| crystal | case | functional | remark | result |
|---|---|---|---|---|
| sublimation Os2(C5Me5)2H4(s) → Os2(C5Me5)2H4(g) | molecular crystal in the P2/c structure, primitive cell of 2 formula units | r2SCAN-D4//rev-vdW-DF2 | the same calculation in rev-vdW-DF2 missed its lab check on differences between like compounds | static sublimation energy (no vibrations) 122.9 kJ/mol; sublimation enthalpy at 298 K 123.1 kJ/mol; D4 dispersion part of the static sublimation energy 89.3 kJ/mol |
| SiBr₂(ads) on the mixed Mo–Si termination of tetragonal MoSi₂(110) | - | detailed balance with unit sticking on RPBE//rev-vdW-DF2 | the same calculation in rev-vdW-DF2 missed its lab check on binding energies; some starts fell apart, so it may be short-lived | log10 of the desorption rate constant in s⁻¹ (200 °C) -2.9; log10 of the desorption rate constant in s⁻¹ (300 °C) 0.6; log10 of the desorption rate constant in s⁻¹ (400 °C) 3.0 |